Calculations on Mg3Zn8Ga [Cm, #8] with LDA yield a near-Fermi-level density of states (DOS, window half-width ≈ 0.4 eV) of 0.277 states/eV per atom.
With PBEsol, we obtain for lanthanum on the samarium site in SmRu3B2 [P6/mmm, #191] (1 in 6) a near-Fermi-level density of states (DOS, window half-width ≈ 0.4 eV) of 1.497 states/eV per atom, a degree of spin polarisation around E_F of 56.68 %, a net μ_spin per cell of 24.44 μ_B and a maximum local spin moment of 5.389 μ_B.
With PBEsol, we obtain for O substituting for N in Zr4N [Pm-3m] (1 in 8) a near-Fermi-level density of states (DOS, window half-width ≈ 0.4 eV) of 0.837 states/eV per atom.
Calculations on a neutral tellurium monovacancy in Pd2NiTe6 [P-31m, #162] (27-atom cell) with PBEsol yield a near-Fermi-level density of states (DOS, window half-width ≈ 0.4 eV) of 0.525 states/eV per atom.
With r²SCAN, we obtain for silicon on the vanadium site in paramontroseite VO2 (1 in 8) a near-Fermi-level density of states (DOS, window half-width ≈ 0.4 eV) of 0.345 states/eV per atom, a degree of spin polarisation around E_F of 99.81 %, a net μ_spin per cell of 7 μ_B and a maximum local spin moment of 0.997 μ_B.
With r2SCAN+SOC, we obtain for Mg substituting for Zn in UNi4Zn [F-43m] (1 in 4) a near-Fermi-level density of states (DOS, window half-width ≈ 0.4 eV) of 1.216 states/eV per atom.
Calculations on fluorine on the oxygen site in Ba2ZrRuO6 [I4/mmm, #139] (1 in 18) with PBEsol yield a near-Fermi-level density of states (DOS, window half-width ≈ 0.4 eV) of 0.318 states/eV per atom, a degree of spin polarisation around E_F of -60.88 %, a net μ_spin per cell of 5 μ_B and a maximum local spin moment of 1.070 μ_B.
Calculations on a neutral N vacancy in ScHf4N4 [I4/m] (36-atom cell) with r²SCAN yield a near-Fermi-level density of states (DOS, window half-width ≈ 0.4 eV) of 0.366 states/eV per atom.
With PBEsol, we obtain for neutral germanium on the tin site in La2Cu2GeSn [P-6m2, #187] (24-atom cell) a near-Fermi-level density of states (DOS, window half-width ≈ 0.4 eV) of 0.492 states/eV per atom.
With PBEsol, we obtain for a neutral Al-on-Ni antisite (site 1 of 4) in PtNi4CuAl6 [P4mm] (24-atom cell) a near-Fermi-level density of states (DOS, window half-width ≈ 0.4 eV) of 0.320 states/eV per atom.
With r²SCAN, we obtain for a neutral Pd-on-Pt antisite (site 2 of 4) in Pt9Pd2Au [P4/mmm] (24-atom cell) a near-Fermi-level density of states (DOS, window half-width ≈ 0.4 eV) of 1.408 states/eV per atom.
Calculations on NbTi2SnS8 [C2, #5] with r²SCAN yield a near-Fermi-level density of states (DOS, window half-width ≈ 0.4 eV) of 0.325 states/eV per atom.